First-principles data

| Crystal | Space group | Case | Method | Remark | Result |
|---|---|---|---|---|---|
| InSnSb | P63mc | magnesium substitutional on indium (MgIn), 12.5% Mg doping | DFT-r2SCAN | - | density of states N(E) averaged over approximately EF ± 0.4 eV 0.339 states/eV per atom |
| GaB2P2Sb(11-20) slab | P3m1 | slab thickness = 3.6 Å | DFT-r2SCAN | - | mean nearest-neighbour distance 1.987 Å; slab thickness between the outermost nuclei 2.525 Å; minimum nearest-neighbour distance 1.830 Å |
| low-pressure magnesium boron nitride | - | ruthenium substitutional on magnesium (RuMg) (4-fold site), substitution level 1/18 | r2SCAN+rVV10 | doubtful: the run may have ended in a false, metastable or unconverged electronic or spin state | substitution energy E_sub 5.5 eV |
| BaCuCrTeS2 | P21/m | - | DFT-r2SCAN | - | volume 24 Å³/atom |
| Sr3Nb2O7 | I4/mmm | neutral interstitial niobium (Nb_{i}), 24 atoms per supercell | DFT-HSE06 | - | density of states N(E) averaged over approximately EF ± 0.4 eV 0.194 states/eV per atom |
| reidite (ZrSiO4) | I41/a | Se substituting for Si, 1 in 4 | DFT-HSE06 | - | substitution energy E_sub 8.6 eV |
| PdPt3Te7Se | P1 | - | DFT-r2SCAN | - | mass density 9.619 g cm⁻³; mean nearest-neighbour distance 2.691 Å; lattice parameter along the a axis 6.597 Å; b-axis length 6.599 Å; lattice parameter c 6.601 Å; average bond length from Se to its 4 closest atoms 2.765 Å |
| Ga6PSb5 | C2 | - | PET-OMat-S (machine-learned potential) | - | speed of sound (shear waves, polycrystal) 2.416 km s⁻¹; Debye temperature derived from elastic moduli 261.7 K |
| Ca2Pd4AlGe3 | P-4m2 | indium substitutional on aluminum (InAl), substitution level 1/4 | DFT-HSE06 | - | substitution energy E_sub 0.5 eV |
| IrBiS(100) slab | Pca21 | slab thickness = 9.2 Å | DFT-r2SCAN | - | specific surface energy 1.0 J m⁻² |
| HfSn4SSe9 | - | arsenic substitutional on selenium (AsSe) (site 2 of 9) in a sheet, substitution level 1/18 | DFT-r2SCAN | doubtful | electron work function 6.0 eV |
| MnBiS2Br(100) slab | C2/m | slab thickness = 12.5 Å | HISS | not the ground state | magnetic moment per atom 1.0 Bohr magnetons per atom |